Computed values

Task: estimate the DFT (r2SCAN) result for a dilute Ge solute in Ti4CN3 (Pm-3m, No. 221).
Answer: E_sol(Ge_Ti) 3.69 eV, solution energy of Ge on the Ti site at saturation 3.69 eV and change in supercell volume on replacing one titanium atom with germanium 1.4 Å^3